{"compound": "bare monoclinic HfO2(-111)", "system": "Hf atom (in Cl3Hf; bonded to 3 Cl, and to 2 O of the surface) of the adsorbed product of the step HfCl4 → HfCl3* + Cl*, coverage 0.76 per nm²", "method": "HSE06 ΔSCF on r²SCAN+rVV10 geometries", "remark": "not checked against measurements; the product may have lower forms; less sure for a transition metal in a compound", "ΔEB(Hf 4f7/2) relative to Hf bound to 4 Cl in HfCl4(g) [eV]": -2.02}